ZrAuGa2 (P4/mmm); PET-OMat-S (machine-learned potential); K_0: 107 GPa
CoAuIn (Imma); HSE06; K_0: 117 GPa
MoFeCoSi (F-43m); PET-OMat-S (machine-learned potential); K_0: 233 GPa
KLi2PS4 (I-42m); SevenNet-0 (machine-learned potential); K_0: 22 GPa
Mg3STe2 (P-3m1); PET-OMAD-S (machine-learned potential); K_0: 56 GPa
RbIrS2 (R-3m); optB88-vdW; K_0: 75 GPa
stannite Ag2CdGeSe4; PET-MAD-S 1.6 (machine-learned potential); K_0: 49 GPa
ordered Hg0.8Zn0.2S0.2Se0.8 (R3m); MACE-MPA-0 (machine-learned potential); K_0: 43 GPa
Sc2B3N5 (Imm2); GGA-PBEsol; K_0: 260 GPa
NbMoNi4Si6 (Pm); GGA-PBEsol (remark: doubtful: it relaxed to a cell whose proportions differ from the given one's by over 8%); K_0: 179 GPa
CaYTiPt2 (I-4m2); PET-OMAD-S (machine-learned potential); K_0: 94 GPa
NaAgCdSnS4 (I-4); MACE-MPA-0 (machine-learned potential); K_0: 40 GPa
WVTe4 (P-6m2); rVV10; K_0: 37 GPa
SrCa5O6 (C2/m); GGA-PBEsol; K_0: 111 GPa
SrCuSF (P4/nmm); r²SCAN; K_0: 75 GPa
InGa2As2Sb (Cm); MACE-MPA-0 (machine-learned potential); K_0: 48 GPa